HfZrO4 (Pc), Si on Hf's site next to Ta on Hf's site, polar orthorhombic phase, Hf and Zr in alternate (001) planes, charge 0, spin 1/2, about C1 symmetry, nucleus: Ta with 7 O at 1.95 to 2.39 Å, part of the defect and with the most spin | DD-PBE0 on HSE06 geometries (remark: transition-metal guests' couplings missed their lab check; this charge is never the stable one; much of the isotropic part may be the PAW potential's error; the PAW potential made test molecules' isotropic parts too large; the orbital term is left out, and may be large; the isotropic part lacks core polarization) | Fermi contact term of the ¹⁸¹Ta hyperfine coupling: -532 MHz
o-HfO2 (#29), (Ta_{Hf} + N_{O}) complex, charge +1, spin 1/2, on the O site with 3 Hf at a mean 2.10 Å, about C1 symmetry, nucleus: Ta with 1 N at 2.00 Å and 6 O at 2.02 to 2.15 Å, part of the defect, 2.0 Å from the atom with the most spin | HSE06 (remark: transition-metal guests' couplings missed their lab check; the PAW potential made test molecules' isotropic parts too large; the electron may be partly the host's own; the isotropic part lacks core polarization; in a test radical the isotropic part was over 25% off the all-electron value) | Fermi contact term of the ¹⁸¹Ta hyperfine coupling: -80.9 MHz